Calculated properties

| Formula | Space group | Theory | Result |
|---|---|---|---|
| KCoSnO4 | P2/m | r2SCAN+U | nearest neighbours (Co–O) 1.93 Å; nearest neighbours (Sn–O) 2.07 Å; nearest neighbours (K–O) 2.70 Å |
| KGaMo2O8 | C2/c | r2SCAN | nearest neighbours (Mo–O) 1.72 Å; nearest neighbours (Ga–O) 1.94 Å; nearest neighbours (K–O) 2.74 Å |